Simulation summary

[vdW-DF-cx] ordered MoSe₀.₅S₁.₅ (P3m1): magnetic moment = 0.00 μB/atom
[r2SCAN+rVV10] ordered Mg₀.₅Zn₀.₅Se (P4̄m2): magnetic moment = 0.00 μB/atom
[r²SCAN] Bi₃Se₂S₂ (C2/m): magnetic moment = 0.00 μB/atom
[HSE] Sn₂ZnBeAs₄ (I4̄2m): magnetic moment = 0.00 μB/atom
[r²SCAN] ThTb₃N₄ (Cmmm) (remark: 4f moments left out): magnetic moment = 0.00 μB/atom
[r²SCAN] Mo2Ga2C (P63/mmc): magnetic moment = 0.00 μB/atom
[r²SCAN] Fe4Ni5 (I4/mmm): magnetic moment = 1.73 μB/atom
[r²SCAN] LaNi5Si2 (Immm): magnetic moment = 0.00 μB/atom
[r2SCAN+rVV10] KNdC₂O₆ (Pc) (remark: 4f moments left out): magnetic moment = 0.00 μB/atom
[r2SCAN+rVV10] CuLa₂Sb₄ (P4̄m2): magnetic moment = 0.00 μB/atom
[r²SCAN] Al₃Nb₃C (Fd3̄m): magnetic moment = 0.00 μB/atom
[r²SCAN] Pb5V3O12 (P63/m) (remark: the magnetic order is undecided): magnetic moment = 0.00 μB/atom
[r²SCAN] PbIn₄Sr₃ (Cmcm): magnetic moment = 0.00 μB/atom
[r²SCAN] Cu₃PdLa₄ (Pmm2) (remark: the magnetic order is undecided): magnetic moment = 0.03 μB/atom
[r²SCAN] ordered Cd₀.₂Zn₀.₈O (P3m1): magnetic moment = 0.00 μB/atom
[r2SCAN+rVV10] SnZrSe₄ (P3̄m1): magnetic moment = 0.00 μB/atom